Calculated properties

Q: What does r²SCAN give for a CaY2O2(100) slab [I4/mmm] (d_slab = 5.8 Å)?
A: The γ_surf is 0.8 J/m^2.